Formula & Space group & Case & Functional & Remark & Result \\
\hline
sodium gallium aluminum fluoride NaGaAlF7 & Imma & element: Na, temperature: 600, vacancies: 2 & PET-MAD, by classical dynamics & an upper limit & log10 of Na's tracer diffusion coefficient (or its upper limit) at 600 K with 2% of its sites empty, in dynamics under a universal potential -6.38 cm²/s; log10 of Na's ionic conductivity (or its upper limit) at 600 K with 2% of its sites empty, in dynamics under a universal potential -2.01 S/cm \\
sodium zinc oxide Na2ZnO2 & Ibam & element: Na, temperature: 600, vacancies: 2 & PET-MAD, by classical dynamics & perhaps an upper limit & log10 of Na's tracer diffusion coefficient (or its upper limit) at 600 K with 2% of its sites empty, in dynamics under a universal potential -5.81 cm²/s \\
sodium scandium gallium fluoride NaScGaF7 & C2 & element: Na, temperature: 600, vacancies: 2 & PET-MAD, by classical dynamics & an upper limit & log10 of Na's tracer diffusion coefficient (or its upper limit) at 600 K with 2% of its sites empty, in dynamics under a universal potential -7.34 cm²/s; log10 of Na's ionic conductivity (or its upper limit) at 600 K with 2% of its sites empty, in dynamics under a universal potential -2.98 S/cm \\